At the r2SCAN level, FrAgAt₂ in P4/nmm shows a net magnetic moment of 0.00 μB/atom. According to r2SCAN, Li₃Ti₄F₁₈ in R3̄ (remark: the magnetic order is undecided) has a net magnetic moment of 0.04 μB/atom. According to r2SCAN, Sc2IrIn8 in P4/mmm has a net magnetic moment of 0.00 μB/atom. At the r²SCAN+U level, Sr₂Ca₂Mn₃O₉ in Imm2 shows a net magnetic moment of 0.00 μB/atom. At the r²SCANh level, BaBi2O4 in P63/mmc shows a net magnetic moment of 0.00 μB/atom. According to optB86b-vdW, Ag₂NO₃ in I4̄2m has a net magnetic moment of 0.00 μB/atom. At the r²SCAN+rVV10 level, ErCu₂ScTe₄ in P2/m (remark: 4f moments left out) shows a net magnetic moment of 0.00 μB/atom. According to r2SCAN, Cs₃CuCoO₅ in P1̄ has a net magnetic moment of 0.50 μB/atom.